First-principles data

With r2SCAN meta-GGA, we obtain for CsRbLi4BiSb [Pmm2] (at 4 GPa) a volume per atom of 26.7 Å³ per atom. With WC, we obtain for WNb2Al [P4/mmm] a volume per atom of 16.6 Å³ per atom. With HSE06 hybrid DFT, we obtain for ordered CdSe0.2Te0.8 [R3m] (-2% (0001) biaxial strain) a volume per atom of 33.2 Å³ per atom. With rMS-RPBEl, we obtain for Ta3In [P4/mmm] a volume per atom of 18.6 Å³ per atom. With r2SCAN+D3(BJ)-ATM, we obtain for Li3Sc3Ag3Al2Ga [Imm2] (+0.5% biaxial strain in the (001) plane) a volume per atom of 16.5 Å³ per atom. Calculations on TiPtCu2 [I4/mmm] with OFR2 yield a volume per atom of 13.3 Å³ per atom. Calculations on IrAgCu2Al4 [P3m1] with SOGGA yield a volume per atom of 14.8 Å³ per atom. Calculations on SnPb3Se2Te2 [Fmm2] with r2SCAN meta-GGA yield a volume per atom of 32.5 Å³ per atom.